{"formula": "cubic MgO", "sg": "Fm-3m, No. 225", "case": "titanium–boron defect pair (Ti_Mg–B_Mg), charge +3, Cs symmetry, local vibrational mode: the 2nd highest of 4", "xc": "HSE06 at r²SCAN's lattice", "remark": "its lab check passed, but had no case like this", "wave number within the harmonic approximation [cm⁻¹]": 1179}
{"formula": "GaN(10-10) fully covered with Ga–NH2 and N–H groups (one adsorbate per top-layer Ga or N)", "case": "band of the antisymmetric N-H stretch of weakly hydrogen-bonded NH2 bonded to Ga (one mode per cell) at the reacting site after the step N-H* + HfCl4 → N-HfCl3* + HCl, computational cell 1.0 nm² in area", "xc": "r²SCAN+rVV10", "remark": "the product may have lower forms", "wave number (harmonic) [cm⁻¹]": 3529, "harmonic freq. (deuterated, H → D) [cm⁻¹]": 2598}
{"formula": "CaF2", "sg": "Fm-3m", "case": "Y on Ca's site next to interstitial H, charge 0, C4v symmetry, local vibrational mode: the 2nd highest of 3, 2-fold degenerate", "xc": "RPBE at r²SCAN's lattice", "wave number within the harmonic approximation [cm⁻¹]": 1008}
{"formula": "(111) face of silicon with one hydrogen atom chemisorbed on each outermost atom", "case": "band of the rock of CH3 bonded to Si (the higher in wavenumber of 2 such; 3 modes per cell) at the reacting site after the step Si-H* + SiMe3(NMe2) → Si-SiMe3* + HNMe2, computational cell 1.2 nm² in area", "xc": "PBEsol", "remark": "the product may have lower forms", "intensity-weighted average harmonic wavenumber [cm⁻¹]": 821}
{"formula": "hydroxylated monoclinic HfO2(001) (bridging OH density 7.6 nm⁻²)", "case": "band of the O-H stretch of hydrogen-bonded OH bonded to two Hf (the highest in wavenumber of 3 such; one mode per cell) at the reacting site before the step O-H* + (O)2HfCl2* → (O)3HfCl* + HCl (earlier: HfCl4 binds at O-H and loses Cl as HCl, then the grafted group loses Cl as HCl to another O-H; one surface proton had also moved), computational cell 1.1 nm² in area", "xc": "r²SCAN+rVV10", "remark": "such values missed their lab check in r2SCAN+rVV10", "wave number (harmonic) [cm⁻¹]": 3356, "harmonic freq. (deuterated, H → D) [cm⁻¹]": 2444}
{"formula": "3C-SiC", "sg": "F-43m", "case": "C on Si's site next to C on Si's site, 3C polytype, charge +2, Cs symmetry, local vibrational mode: the 2nd highest of 6", "xc": "r2SCAN", "remark": "the structure may be metastable in r2SCAN; may lie within the host's longitudinal optical band", "wave number within the harmonic approximation [cm⁻¹]": 1008, "harmonic frequency with both ¹²C atoms of the defect replaced by ¹³C [cm⁻¹]": 988}
{"formula": "clean Ge(001)-(2×1) surface", "case": "band of the Ge-Si stretch of SiH2 bonded to C and Ge (one mode per cell) at the reacting site after the step SiH3CH3(g) → SiH2CH3* + H* (at the two atoms of one dimer (bare Ge and bare Ge)), computational cell 2.6 nm² in area", "xc": "r²SCAN+rVV10", "remark": "the product may have lower forms", "wave number (harmonic) [cm⁻¹]": 347, "harmonic freq. (deuterated, H → D) [cm⁻¹]": 332}
{"formula": "amorphous SiO2 slab bearing 4.1 OH per square nanometer of surface", "case": "band of the O-H stretch of weakly hydrogen-bonded OH bonded to Hf and Si (one mode per cell) at the reacting site after the step (O)2HfCl2* + H2O → (O)2HfCl(OH)* + HCl (earlier: HfCl4 binds at O-H and loses Cl as HCl, then the grafted group loses Cl as HCl to another O-H), computational cell 1.5 nm² in area", "xc": "rev-vdW-DF2", "remark": "such values missed their lab check in r2SCAN+rVV10; one small patch, and a learned potential made the glass; the product may have lower forms", "wave number (harmonic) [cm⁻¹]": 3505}